First-principles data

According to DFT (r2SCAN), Sr₆Sn₂Ge in P6̄2m, no. 189 has a volume-normalised absorption cross-section of a small spherical particle in water over 400–700 nm of 19 μm²/μm³ and a volume-normalised absorption cross-section of a small spherical particle in water over 700–1350 nm of 2.2 μm²/μm³. According to DFT (r2SCAN), AgCu2GeS4 in I-42m has a volume-normalised absorption cross-section of a small spherical particle in water over 400–700 nm of 5.2 μm²/μm³ and a volume-normalised absorption cross-section of a small spherical particle in water over 700–1350 nm of 16 μm²/μm³. At the DFT (r2SCAN) level, Y₅RuPd₄ in P4/mmm, no. 123 shows a volume-normalised absorption cross-section of a small spherical particle in water over 400–700 nm of 29 μm²/μm³ and a volume-normalised absorption cross-section of a small spherical particle in water over 700–1350 nm of 6.0 μm²/μm³. According to DFT (r2SCAN), Y₂Cd₃Pb₃ in Pmmm, no. 47 has a volume-normalised absorption cross-section of a small spherical particle in water over 400–700 nm of 16 μm²/μm³ and a volume-normalised absorption cross-section of a small spherical particle in water over 700–1350 nm of 3.4 μm²/μm³. According to r²SCAN+rVV10, SrCa₃Pd₂ in C2/m, no. 12 has a volume-normalised absorption cross-section of a small spherical particle in water over 400–700 nm of 45 μm²/μm³ and a volume-normalised absorption cross-section of a small spherical particle in water over 700–1350 nm of 7.4 μm²/μm³. According to DFT (r2SCAN), Ca₄Ag₃Au in Pmm2, no. 25 has a volume-normalised absorption cross-section of a small spherical particle in water over 400–700 nm of 39 μm²/μm³ and a volume-normalised absorption cross-section of a small spherical particle in water over 700–1350 nm of 6.2 μm²/μm³. According to DFT (r2SCAN), ScZrRuZn in P4mm, no. 99 has a volume-normalised absorption cross-section of a small spherical particle in water over 400–700 nm of 14 μm²/μm³ and a volume-normalised absorption cross-section of a small spherical particle in water over 700–1350 nm of 4.2 μm²/μm³. At the DFT (r2SCAN) level, VAl₂ in I4₁/amd, no. 141 shows a volume-normalised absorption cross-section of a small spherical particle in water over 400–700 nm of 15 μm²/μm³ and a volume-normalised absorption cross-section of a small spherical particle in water over 700–1350 nm of 5.8 μm²/μm³. At the DFT (r2SCAN) level, La₂Pd₃InSi₄ in P4̄m2, no. 115 shows a volume-normalised absorption cross-section of a small spherical particle in water over 400–700 nm of 15 μm²/μm³ and a volume-normalised absorption cross-section of a small spherical particle in water over 700–1350 nm of 7.2 μm²/μm³. At the DFT (r2SCAN) level, Ca3Zn8Al3 in Immm shows a volume-normalised absorption cross-section of a small spherical particle in water over 400–700 nm of 13 μm²/μm³ and a volume-normalised absorption cross-section of a small spherical particle in water over 700–1350 nm of 3.5 μm²/μm³. According to DFT (r2SCAN), Sc₂MgBi in P4/mmm, no. 123 has a volume-normalised absorption cross-section of a small spherical particle in water over 400–700 nm of 13 μm²/μm³ and a volume-normalised absorption cross-section of a small spherical particle in water over 700–1350 nm of 2.7 μm²/μm³. At the DFT (r2SCAN) level, Zr₆PdBi₂ in P6̄2m, no. 189 shows a volume-normalised absorption cross-section of a small spherical particle in water over 400–700 nm of 16 μm²/μm³ and a volume-normalised absorption cross-section of a small spherical particle in water over 700–1350 nm of 4.4 μm²/μm³. At the DFT (r2SCAN) level, Mg₃Ag₂Ga in P4/mmm, no. 123 shows a volume-normalised absorption cross-section of a small spherical particle in water over 400–700 nm of 9.6 μm²/μm³ and a volume-normalised absorption cross-section of a small spherical particle in water over 700–1350 nm of 2.3 μm²/μm³. At the DFT (r2SCAN) level, Ca₂Zn₅Si in Cmcm, no. 63 shows a volume-normalised absorption cross-section of a small spherical particle in water over 400–700 nm of 19 μm²/μm³ and a volume-normalised absorption cross-section of a small spherical particle in water over 700–1350 nm of 5.5 μm²/μm³. According to DFT (r2SCAN), SrRh₄Si₄ in P4₂/nmc, no. 137 has a volume-normalised absorption cross-section of a small spherical particle in water over 400–700 nm of 20 μm²/μm³ and a volume-normalised absorption cross-section of a small spherical particle in water over 700–1350 nm of 7.3 μm²/μm³. At the DFT (r2SCAN) level, YCo₄B in P6/mmm, no. 191 shows a volume-normalised absorption cross-section of a small spherical particle in water over 400–700 nm of 16 μm²/μm³ and a volume-normalised absorption cross-section of a small spherical particle in water over 700–1350 nm of 4.2 μm²/μm³. At the DFT (r2SCAN) level, LaMg₃Ge₂ in C2/m, no. 12 shows a volume-normalised absorption cross-section of a small spherical particle in water over 400–700 nm of 12 μm²/μm³ and a volume-normalised absorption cross-section of a small spherical particle in water over 700–1350 nm of 5.3 μm²/μm³. According to DFT (r2SCAN), SrPtCuAs₂ in P4/nmm, no. 129 has a volume-normalised absorption cross-section of a small spherical particle in water over 400–700 nm of 22 μm²/μm³ and a volume-normalised absorption cross-section of a small spherical particle in water over 700–1350 nm of 7.2 μm²/μm³. At the DFT (r2SCAN) level, La₂TaIr₃Si₄ in P4̄m2, no. 115 shows a volume-normalised absorption cross-section of a small spherical particle in water over 400–700 nm of 16 μm²/μm³ and a volume-normalised absorption cross-section of a small spherical particle in water over 700–1350 nm of 6.2 μm²/μm³. According to DFT (r2SCAN), Mg₂Cu₅Ga₄ in Fmmm, no. 69 has a volume-normalised absorption cross-section of a small spherical particle in water over 400–700 nm of 15 μm²/μm³ and a volume-normalised absorption cross-section of a small spherical particle in water over 700–1350 nm of 3.0 μm²/μm³. At the DFT (r2SCAN) level, W₂Ru₆B in Fm3̄m, no. 225 shows a volume-normalised absorption cross-section of a small spherical particle in water over 400–700 nm of 7.1 μm²/μm³ and a volume-normalised absorption cross-section of a small spherical particle in water over 700–1350 nm of 2.2 μm²/μm³. According to DFT (r2SCAN), Sr3PtGa3Ge2 in P-62m has a volume-normalised absorption cross-section of a small spherical particle in water over 400–700 nm of 17 μm²/μm³ and a volume-normalised absorption cross-section of a small spherical particle in water over 700–1350 nm of 3.7 μm²/μm³. At the DFT (r2SCAN) level, Ba₃YAl₈ in R3m, no. 160 shows a volume-normalised absorption cross-section of a small spherical particle in water over 400–700 nm of 15 μm²/μm³ and a volume-normalised absorption cross-section of a small spherical particle in water over 700–1350 nm of 4.7 μm²/μm³. At the DFT (r2SCAN) level, Ti₂MnRh₃ in Cmmm, no. 65 shows a volume-normalised absorption cross-section of a small spherical particle in water over 400–700 nm of 8.8 μm²/μm³ and a volume-normalised absorption cross-section of a small spherical particle in water over 700–1350 nm of 4.4 μm²/μm³.